PBEsol gives hexagonal NaNbS2 (space group No. 194) (under uniaxial strain of -1% in the [0001] direction) a hole mass (harmonic mean over directions) of 0.620 m_e. LDA predicts that body-centered cubic elemental sodium has a density of states within about 0.2 eV of the Fermi level of 0.415 states/eV per atom, a mean Fermi velocity of 11.43 10⁵ m/s, a Drude plasma energy (mean over directions) of 6.439 eV and a resistivity times mean free path, ρλ (mean over directions) of 13.13 10⁻¹⁶ Ω m². As measured, Na (Im-3m) has a plasma energy of 5.91 eV (from optical plasma edge, core polarisation neglected). PBE0 gives orthorhombic Si2GeSn (space group No. 25) (biaxially strained by +0.75% in the (001) plane) (remark: doubtful: the step to a band edge, which was taken from another method's bands, may not hold here) a calculated smallest direct gap of 1.551 eV. r2SCAN predicts that tetragonal HfZrAlN3 (space group No. 107) has a density of states within about 0.2 eV of the Fermi level of 0.184 states/eV per atom, a Drude plasma energy (mean over directions) of 5.359 eV, a Drude plasma energy (in the basal plane) of 6.455 eV, a Drude plasma energy (along c) of 1.675 eV, a resistivity times mean free path, ρλ (mean over directions) of 14.28 10⁻¹⁶ Ω m² and a resistivity times mean free path, ρλ (in the basal plane) of 10.03 10⁻¹⁶ Ω m². PBEsol predicts that half-Heusler titanium cobalt antimonide (under an applied pressure of 8 GPa) has a calculated band gap of 1.15 eV. LDA gives cubic Pt6ZnSn (space group No. 225) (remark: doubtful: it includes the strain energy of another functional's geometry) an energy of mixing from Pt3Sn and Pt3Zn in the Pm-3m structure of -2.799 meV/atom. PBEsol gives tetragonal ZrTiW2N4 (space group No. 119) a formation energy of -0.95 eV per atom. vdW-DF-cx predicts that wurtzite BP (space group P63mc) (at 1.5 GPa) has a lowest optical phonon at the zone centre (negative if imaginary) of 206.6 cm⁻¹.